Simulation summary

DFT-PBEsol predicts that tetragonal Co2Cu2MoTi3 [No. 99] has an energy of formation of -0.14 eV per atom.

r²SCAN+rVV10 gives tetragonal AlMo4Ti5 [No. 123] an energy of formation of -0.15 eV per atom.

DFT-PBEsol predicts that rhombohedral CoCrF6 [No. 148] has an energy of formation of -2.22 eV per atom.

rev-vdW-DF2 predicts that monoclinic CdFO2P [No. 11] has an energy of formation of -1.69 eV per atom.

DFT-HSE06 gives orthorhombic MgSe3TeZn3 [No. 44] an energy of formation of -0.90 eV per atom.

r²SCAN+rVV10 predicts that orthorhombic CoNiPdSi6 [No. 44] (remark: doubtful: it includes the strain energy of another functional's geometry) has an energy of formation of -0.34 eV per atom.

DFT-PBEsol predicts that trigonal AlGa2NSb2 [No. 156] has an energy of formation of 0.14 eV per atom.

rev-vdW-DF2 gives MoSTe [P-6m2] an energy of formation of -0.57 eV per atom.

PET-OMat-S (machine-learned potential) predicts that trigonal AlGeP [No. 156] has an energy of formation of -0.36 eV per atom.

SCAN predicts that Zn3PbTe4 [Pm-3m] (remark: doubtful: it includes the strain energy of another functional's geometry) has an energy of formation of -0.11 eV per atom.

DFT-r2SCAN gives tetragonal BaFe2O6Sn [No. 123] an energy of formation of -1.71 eV per atom.

DFT-PBEsol gives orthorhombic AsBa4La4Sb3 [No. 38] an energy of formation of -0.91 eV per atom.

rev-vdW-DF2 gives monoclinic BrPdTe [No. 12] an energy of formation of -0.44 eV per atom.

MS0 gives tetragonal AgLaSe [No. 129] (remark: doubtful: it includes the strain energy of another functional's geometry) an energy of formation of -0.94 eV per atom.

DFT-PBEsol gives an isolated sheet of Au3Ga3Se4Te2 an energy of formation of -0.16 eV per atom.

DFT-r2SCAN gives tetragonal FeGa2MnNi4 [No. 123] an energy of formation of -0.33 eV per atom.

DFT-r2SCAN predicts that tetragonal BaFSe2Y [No. 123] has an energy of formation of -2.88 eV per atom.

r²SCAN+rVV10 predicts that monoclinic CdInLaSe2Te [No. 6] has an energy of formation of -1.12 eV per atom.

MS-PBEl predicts that monoclinic SSe5Sn2Ti [No. 8] (remark: doubtful: it includes the strain energy of another functional's geometry) has an energy of formation of -0.55 eV per atom.

DFT-r2SCAN gives tetragonal Ag2CoSiTe4 [No. 82] (remark: not the ground state) an energy of formation of -0.11 eV per atom.

DFT-PBEsol predicts that rhombohedral CdHg3Te7Zn3 [No. 160] has an energy of formation of -0.26 eV per atom.

SevenNet-0 (machine-learned potential) gives Hf2Ti3N5 [I4/mmm] an energy of formation of -1.79 eV per atom.

DFT-r2SCAN gives orthorhombic AlFe14Mn [No. 65] (remark: doubtful: it includes the strain energy of another functional's geometry) an energy of formation of 0.03 eV per atom.

DFT-r2SCAN predicts that rhombohedral CoIrNi2Sc4 [No. 166] (remark: doubtful: it includes the strain energy of another functional's geometry) has an energy of formation of -0.60 eV per atom.